Simulation summary

film of BN(0001) [P6₃/mmc] on AlF₃(0001) [R3̄c], coincidence cell 2 by r²SCAN+rVV10 → work of interfacial separation 0.238 J/m^2, shortest interatomic distance across the interface 2.78 Å, interface dipole -0.0292 eV
P63/mmc Ru(10-10) on I4/mmm Ba2PbO4(001) by r²SCAN+rVV10 (remark: this method failed a lab check: work of separation) → work of interfacial separation 2.19 J/m^2
I4/mmm Bi2O2Se(103) on Pnma Sb2Se3(101) by r²SCAN+rVV10 → work of interfacial separation 0.504 J/m^2, shortest interatomic distance across the interface 2.68 Å, interface dipole -0.492 eV
P-3m1 SnS2(0001) on P4/nmm BiOF(001) by r²SCAN+rVV10 → work of interfacial separation 0.291 J/m^2, shortest interatomic distance across the interface 2.97 Å, interface dipole -0.0107 eV